DFT results

Formula  Space group  System  Theory  Result
Sr4Co6WO16  Fmm2  -  PBE+U  net spin moment 0.0 μB per atom
PbHgS₂  No. 123  -  r²SCAN  formation energy -0.4 eV per atom
Cs₂Sc₂Bi₂S  No. 139  -  rVV10  frequency of the lowest Γ-point optical mode (negative values denote imaginary frequencies) 42.27 cm^-1
Ce₂Cu₂Cd  No. 71  -  r²SCAN  net spin moment 0.4 μB per atom
IrGa  No. 14  -  HSE12s  computed bandgap energy 0.0 eV
CeOF  No. 129  -  PBEsol+SOC  net spin moment 0.3 μB per atom
Mg₂Zn₄Se₅Te  No. 8  -  HSE06  volume per atom 25 Å^3/atom
PdCo₃SiGe₃  No. 8  ε_biax = -0.8% in the (100) plane  HISS  computed bandgap energy 0.0 eV
CuAl6  C2/m  at 10 GPa  SCAN+rVV10  near-Fermi-level density of states (DOS, window half-width ≈ 0.2 eV) 0.301 states/eV per atom
HfAu₄Zn  No. 12  -  PBEsol  frequency of the lowest Γ-point optical mode (negative values denote imaginary frequencies) 63.22 cm^-1
TaTiWMo₅  No. 107  -  PET-OMat-S (machine-learned potential)  compression modulus 231 GPa
TaPd  No. 129  uniaxially strained by -2% along [100]  MS-PBEl  volume per atom 16 Å^3/atom
CsCl-type CsBr  No. 221  ε_biax = -1.6% in the (110) plane  PBEsol  strain energy 2.171 meV atom⁻¹; average in-plane stress (σxx + σyy)/2 (tensile > 0) -0.564 GPa
Zr₄NiPd₃Sn₄  No. 42  -  rev-vdW-DF2  near-Fermi-level density of states (DOS, window half-width ≈ 0.4 eV) 0.865 states/eV per atom
ordered Ga₀.₈Al₀.₂As₀.₂P₀.₈  No. 44  strained +2.25% in shear between [100] and [010]  SCAN+rVV10  computed minimum direct energy gap 1.628 eV
TaCu₄Al₃  No. 123  -  PET-OMat-S (machine-learned potential)  formation energy -0.2 eV per atom